Calculations on CH3C(CH2)NH2 on η2-CuAl(001) with mixed Al/Cu termination (cell axes ordered b < c < a) with rev-vdW-DF2 (remark: this method missed its lab check on binding energies) yield a Gibbs adsorption energy within the harmonic approximation at 200 °C and 10 Pa of -0.54 eV, a Gibbs adsorption energy within the harmonic approximation at 300 °C and 10 Pa of -0.24 eV and a Gibbs adsorption energy within the harmonic approximation at 400 °C and 10 Pa of 0.05 eV.
Calculations on In diffusion via vacancies in IrSi (iridium monosilicide) [Pnma, No. 62] (Si-site species + V_Si pair, cell setting with b < a < c) with PBEsol on r2SCAN geometries (remark: the same calculation in r2SCAN missed its lab check; an upper bound) yield an activation energy for diffusion with a frozen-in vacancy concentration of 1.19 eV.
Calculations on Sb on Se's site in free-standing monolayer 1T-ZrSe2 with DFT-HSE06 (remark: a further charge may be stable) yield a stable charge state, max. of 2 e and a minimum stable defect charge q_min of -1 e.
Calculations on one impact of a neutral 50 eV Ar atom on (100) face of Si0.5Ge0.5 with a dimer reconstruction of 2×1 periodicity and one chemisorbed chlorine per dimer atom (incidence: normal, impact parameters: 1.58 Å (Cl, 1.9 Å above origin) and 1.82 Å (Si, 2.5 Å below origin), slab temperature: 0 K, depth origin: topmost host atom, positive downward) with r2SCAN molecular dynamics (remark: one trajectory, not a mean) yield a net potential-energy increase ΔE_p after 0.8 fs of -0.02 eV, a net potential-energy increase ΔE_p after 5 fs of 0.04 eV, a net potential-energy increase ΔE_p after 9.2 fs of 0.65 eV, a net potential-energy increase ΔE_p after 13.5 fs of 3.31 eV, a net potential-energy increase ΔE_p after 17.9 fs of 8.18 eV and a net potential-energy increase ΔE_p after 22.6 fs of 8.95 eV.